First-principles data

## C$_{12}$H$_{18}$N$_{4}$ (space group P2$_{1}$/c, No. 14)
r²SCAN+rVV10 results
formation energy from the elements: 0.01 eV atom⁻¹